First-principles data

rev-vdW-DF2 run on RuOF(a) → RuF(a) + O(a) on the Ru(0001) surface with a preadsorbed oxygen density of 3.9 atoms/nm², 1.02 nm² cell finished: dTS(Ru-O), breaking bond = 2.33 Å, magnitude of the TS imaginary frequency with the slab atoms held fixed = 225 cm-1, net Bader charge on the adsorbate in the activated complex = -0.78 e, zero-point vibrational energy correction to the forward reaction barrier = -0.02 eV